Computed values

At the mBJ level, wolframite-type MgWO₄ (P2/c) (-3% biaxial strain in (010), no Poisson relaxation) (remark: doubtful) shows a direction-averaged hole mass mh (harmonic mean) of 1.753 mₑ. According to mBJ, ordered In₀.₂₅Al₀.₇₅N (Cm) (remark: doubtful) has a direction-averaged hole mass mh (harmonic mean) of 1.112 mₑ. According to PBE, ZrSi₂O₆ (C222) (uniaxially strained by -1% along [100]) (remark: doubtful) has a direction-averaged hole mass mh (harmonic mean) of 2.012 mₑ. According to LDA, a sheet of GeS has a direction-averaged hole mass mh (harmonic mean) of 0.597 mₑ. At the PBE level, BaTiSi3O9 (P-6c2) shows a direction-averaged hole mass mh (harmonic mean) of 2.232 mₑ. According to PBE, a sheet of ordered W₀.₅Mo₀.₅Se₂ (uniaxial strain of +1.5% parallel to the shortest primitive vector) has a direction-averaged hole mass mh (harmonic mean) of 0.522 mₑ, a strain energy Es of 2.333 meV per atom and an in-plane uniaxial stress (+ tensile, − compressive) of 1.551 N/m. According to PBE, a sheet of MoO₃ (strained -0.75% along both in-plane axes) has a direction-averaged hole mass mh (harmonic mean) of 1.238 mₑ, a strain energy Es of 1.167 meV per atom and a mean in-plane stress (σxx + σyy)/2 (negative in compression) of -1.083 N/m. At the PBEsol level, Y₃AlO₆ (Cm) shows a direction-averaged hole mass mh (harmonic mean) of 2.683 mₑ. According to vdW-DF-cx, Mg3Zn2O5 (I4/mmm) (at 20 GPa) has a direction-averaged hole mass mh (harmonic mean) of 0.816 mₑ. According to vdW-DF-C09, ordered W₀.₂₅Mo₀.₇₅S₂ (Imm2) ((010)-plane biaxial strain: +1%) has a direction-averaged hole mass mh (harmonic mean) of 0.632 mₑ. According to PBE, Al₃BP₄ (Cm) has a direction-averaged hole mass mh (harmonic mean) of 0.396 mₑ. According to PBEsol, TiSi₂GeO₈ (P1̄) has a direction-averaged hole mass mh (harmonic mean) of 1.464 mₑ.